Simulation summary

1. surface reaction Rh(cyclo[CCHCHCHCH])(CH$_{2}$CHCHCH$_{2}$)_ads → Rh(CH$_{2}$CHCHCH$_{2}$)_ads + cyclo[CCHCHCHCH]_ads on Rh(111): rev-vdW-DF2 (remark: this method puts whole depositions too far uphill) reaction energy at infinite separation of the adsorbed species 0.96 eV
2. reaction CNH* → NH* + C* on Mo/Si-terminated tetragonal MoSi2(110): optB88-vdW//rev-vdW-DF2 (remark: not checked against measurements) reaction energy at infinite separation of the adsorbed species -1.11 eV
3. reaction Hf(N(CH3)2)2(NH2)* → Hf(HN(CH3)2)(N(CH3)2)(NH)* on Hf/N-terminated HfN(100): optB88-vdW//rev-vdW-DF2 (remark: this method puts whole depositions too far uphill; the program warned about an electronic state) reaction energy at infinite separation of the adsorbed species 0.45 eV
4. the reaction Al(C2H5)2* + TiCpCl3* → Al(C2H5)2Cl* + TiCpCl2* on Al-terminated Al3Ti(110): RPBE//rev-vdW-DF2 (remark: this method puts whole depositions too far uphill) reaction energy at infinite separation of the adsorbed species -0.35 eV
5. reaction Ta(N(CH3)2)(NH2)* + H* → Ta(NH2)* + HN(CH3)2* on N-terminated ε-TaN(10-11): RPBE//rev-vdW-DF2 (remark: this method puts whole depositions too far uphill) reaction energy at infinite separation of the adsorbed species 0.87 eV
6. α-quartz SiO2(0001) with 9.7 F per nm², etch step (*O)2SiF2 + ClF3(g) → (*O)SiF3 + *OClF2 (ClF3 breaking the Si-O back bond), 1.44 nm² cell: ωB97M-V//r²SCAN+rVV10 (remark: not checked against measurements; other bonds change too) reaction energy with the separated reactants as the zero of energy 0.54 eV
7. the reaction SiHI2* → SiHI* + I* on Si-terminated TaSi2(10-12): RPBE//rev-vdW-DF2 (remark: not checked against measurements; the surface itself rearranges) reaction energy at infinite separation of the adsorbed species -0.58 eV
8. the reaction Ni(tmeda)Cl2* → Ni(CH3N(CH3)CH2CHN(CH3)CH3)Cl2* + H* on Al/Ni-terminated NiAl(110), tmeda: tetramethylethylenediamine: r²SCAN+rVV10//rev-vdW-DF2 (remark: this method puts whole depositions too far uphill; may be bound too weakly, as this method favours another spin) reaction energy at infinite separation of the adsorbed species -0.16 eV
9. the reaction CH3C(CH3)NCCH3* → CH3C(CH2)NCCH3* + H* on Si-terminated CoSi2(111): optB88-vdW//rev-vdW-DF2 (remark: not checked against measurements) reaction energy at infinite separation of the adsorbed species 0.20 eV
10. otherwise H-covered Ge(110), reaction SiH2Cl* + H* → SiH2* + HCl(g) (elimination from an adsorbed fragment; the group's Cl leaves with the other site's H) at two bonded surface atoms (Ge-SiH2Cl and Ge-H), 1.36 nm² cell: RPBE//r²SCAN+rVV10 (remark: not checked against measurements) reaction energy to infinitely separated products (best site among those sampled) 1.96 eV
11. the reaction CH2CHCHCHO* → CH2CHCHCO* + H* on Ru(0001): r²SCAN+rVV10//rev-vdW-DF2 (remark: not checked against measurements) reaction energy at infinite separation of the adsorbed species -0.36 eV
12. H-covered GaN(0001), with one Si atom in the nearest like top site that isn't bonded to the site, reaction H* + H* → H2(g) (recombinative desorption) at two neighbouring top atoms (Ga-H and Ga-H), H on three top atoms in four, 1.05 nm² cell: ωB97M-V//r²SCAN+rVV10 (remark: not checked against measurements; its electronic state is in doubt) reaction energy including product desorption 2.54 eV, energy of desorption of the gaseous product 0.43 eV
13. surface reaction SiHF$_{3}$* → SiF$_{3}$* + H* on the Si-terminated IrSi(011) surface (axes b < a < c): optB88-vdW//rev-vdW-DF2 (remark: not checked against measurements) reaction energy at infinite separation of the adsorbed species -1.14 eV
14. fragmentation of adsorbed CH$_{2}$OH into CH$_{2}$ and OH adspecies on Si-terminated t-WSi$_{2}$(112): rev-vdW-DF2 (remark: not checked against measurements; the surface itself rearranges) reaction energy at infinite separation of the adsorbed species -1.44 eV
15. the reaction SiCl2I* → SiClI* + Cl* on Si-terminated C54-TiSi2(111): RPBE//rev-vdW-DF2 (remark: not checked against measurements) reaction energy at infinite separation of the adsorbed species 0.11 eV
16. the reaction AlH2I* → AlH2* + I* on Al/Rh-terminated RhAl(110): optB88-vdW//rev-vdW-DF2 (remark: this method puts whole depositions too far uphill; a bond is so stretched that an adsorbate may be little more than its pieces) reaction energy at infinite separation of the adsorbed species -0.21 eV
17. *COOH → *CO$_{2}$ + *H on Mo(110) predosed with oxygen to 10.7 atoms nm⁻², 1.12 nm² cell: rev-vdW-DF2 (remark: not checked against measurements; the layer rearranges into a lower form than its reference; the layer has a lower arrangement that the search missed) reaction energy at infinite separation of the adsorbed species 0.48 eV
18. fragmentation of surface-bound Al(N(CH$_{3}$)$_{2}$)3Cl into Al(N(CH$_{3}$)$_{2}$)2Cl and N(CH$_{3}$)$_{2}$ adsorbates on the (111) face of Al$_{3}$Sc with a mixed aluminum–scandium top layer: optB88-vdW//rev-vdW-DF2 (remark: this method puts whole depositions too far uphill) reaction energy at infinite separation of the adsorbed species 0.03 eV
19. a-SiCN:H (21 at.% H, Si$_{46}$N$_{32}$C$_{26}$H$_{28}$), reaction Si-C + NH3 → Si-NH2 + H-C of one molecule with one Si-C bond, at one 1.96 Å bond picked for a low transition state, with the attacked Si bonded to 1 H and 3 C, and the leaving C to 4 Si at angles of 87°, 99° and 117° to the bond: PBE0-D3(BJ) on r²SCAN+rVV10 geometries (remark: the same calculation in r2SCAN+rVV10 missed its lab check on reaction energies; the glass is a bond-switching model; this glass's gap and easiest reactions may be those of defects) reaction energy relative to the gas-phase molecule and the pristine glass (negative = exothermic) -0.75 eV
20. surface reaction H$_{2}$* + Cl* → HCl* + H* on the Ni/Si-terminated NiSi(111) surface: rev-vdW-DF2 (remark: not checked against measurements) reaction energy at infinite separation of the adsorbed species 0.74 eV
21. native oxide of tungsten, modeled as amorphous WO$_{3}$ with 4.1 OH per nm², reaction O-H* + MoCp2H2 → O-MoH(C5H5)2* + H2 (MoCp2H2 = bis(cyclopentadienyl)dihydridomolybdenum), 1.46 nm² cell: HSE06-D3(BJ)//r²SCAN+rVV10 (remark: not checked against measurements; one patch of a glass that a learned potential made) net reaction energy with reactants and products at infinite separation -0.97 eV
22. a-HfO$_{2}$ with an OH site density of 6.7 sites/nm², reaction Hf(NMe2)4 → HfC8H24N4(H)* (in which the surface's O-H bond parts, with what it took from the surface in brackets; Hf(NMe2)4 = tetrakis(dimethylamido)hafnium) at a full inhibitor layer of bis(dimethylamino)dimethylsilane (bound by SiMe2(NMe2)2 + H* → SiC4H12N* + C2H7N; 1.7 per nm²), 1.19 nm² cell: HSE06-D3(BJ)//r²SCAN+rVV10 (remark: not checked against measurements; a product has no bond to the surface, and might desorb; one patch of a glass that a learned potential made) adsorbed-product state energy with respect to the isolated reactants -0.36 eV
23. *AlH(CH$_{3}$)$_{2}$F → *Al(CH$_{3}$)$_{2}$F + *H on RuAl(100) (Al-terminated): r²SCAN+rVV10//rev-vdW-DF2 (remark: this method puts whole depositions too far uphill) reaction energy at infinite separation of the adsorbed species 0.47 eV
24. Co(0001) whose terrace holds 7.1 Cl atoms per nm², etch step *CoCl + *Cl → CoCl2(g) (the Co is an adatom, and takes Cl from the terrace), 0.84 nm² cell: rev-vdW-DF2//r²SCAN+rVV10 (remark: not checked against measurements; the open-shell product is less sure) ΔE to the separated products 2.11 eV, E$_{des}$ of the product from its lowest-energy adsorbed state found 2.60 eV